DFT results

Q: What does DFT (r2SCAN) give for interstitial H near the interface of amorphous SiO2 on amorphous InGaZnO4 (5.7 Å into the amorphous SiO2 from interface 1, bonded to 1 O at charge +1, bonded to 1 Si at charge -1) (remark: one site in one model; shallow levels aren't counted; its depth differs with its charge)?
A: The charge state stable throughout the band gap of amorphous InGaZnO<sub>4</sub> is 1 e.